DFT results

Calculations on HfTaC₂ [R3̄m] (temperature: 1800, phases: crystal) with r²SCAN yield an AIMD crystal volume at 1800 K of 12.22 Å³/atom.